First-principles data

epsilon-TiO was studied in the RPA on a reaction (on r2SCAN's orbitals), where its RPA-calculated mean Li half-cell voltage on discharge to 0.05 V equals 0.46 V.